DFT results

Compound	Symmetry	System	Method	Result
monoclinic Au2CuSn3	C2/m, monoclinic	-	GGA-PBEsol	N(E) within ~0.4 eV of EF 0.386 states/eV per atom
Chevrel-phase LiMo6Se8	-	+3% uniaxial strain along [1-100]	GGA-PBEsol	N(E) within ~0.4 eV of EF 0.540 states/eV per atom; strain energy 1.574 meV atom⁻¹; uniaxial stress σ (positive in tension) 0.901 GPa